Simulation summary

Formula & Symmetry & System & Functional & Remark & Result & experiment \\
\hline
B2 AuMg & - & +2.25% biaxial strain in the (001) plane & AM05+SOC & without LO-TO splitting & highest optical phonon frequency at Γ 207 1/cm & - \\
SrNiSi & P4/nmm & - & PET-OMat-S (machine-learned potential) & without LO-TO splitting & highest optical phonon frequency at Γ 351 1/cm & - \\
trigonal HfW₄VN₆ & P3m1, No. 156 & - & TPSS & not the ground state; doubtful & electronic density of states near the Fermi level (within about 0.4 eV) 0.593 states/eV per atom & - \\
Hf3Se4Te2 & C2/m & -3% biaxial strain in the (100) plane & rVV10 & - & softest optical mode frequency at q = 0 (negative if unstable) 46.44 1/cm & - \\
rhombohedral In₃Al₄P₇ & R3m, No. 160 & - & PBEsol & - & me* 0.36 m0 & - \\
tetragonal silver aluminum telluride & I4̄2d, No. 122 & +0.8% biaxial strain in the (110) plane & HSE06 & - & calculated minimum vertical band gap 2.019 eV & unstrained AgAlTe2 (chalcopyrite, I-42d): band gap 2.2 eV \\
orthorhombic CdZn₂S₃ & Imm2, No. 44 & - & PBEsol & - & calculated minimum vertical band gap 1.556 eV & - \\
triclinic RbAlBr₃Cl₃ & P1, No. 1 & - & HSE06 & - & calculated band gap 3.31 eV & - \\
monoclinic Zr₂TaCN & C2, No. 5 & - & MACE-MPA-0 (machine-learned potential) & - & softest optical mode frequency at q = 0 (negative if unstable) 105.4 1/cm & - \\
rock-salt strontium oxide & Fm3̄m, No. 225 & -2.4% uniaxial strain along [111] & PBEsol & - & static dielectric constant ε0 18.6 & unstrained SrO (rocksalt, Fm-3m): static permittivity 13.1 \\
cubic ordered Mg₀.₇₅Zn₀.₂₅Te & P4̄3m, No. 215 & - & PBEsol & - & volume per atom 32.0 Å³ per atom & - \\
monoclinic CuNb₃O₈ & C2/c, No. 15 & - & r²SCAN & - & me* 1.44 m0 & - \\
trigonal ordered Sc₀.₂₅Ga₀.₂₅Al₀.₅N & P3m1, No. 156 & at 6 GPa & r²SCAN & - & volume per atom 11.3 Å³ per atom & - \\
hexagonal TiMoAlN & P6̄m2, No. 187 & - & PBEsol & - & compression modulus 182 GPa & - \\
hexagonal AlP₂ & P6/mmm, No. 191 & - & PBEsol & - & volume per atom 15.3 Å³ per atom & - \\
monoclinic ZnBr₃ & C2, No. 5 & on the lattice of CdBr3 & HSE12 & doubtful: it relaxed to a cell whose proportions differ from the given one's by over 8% & calculated minimum vertical band gap 4.056 eV & - \\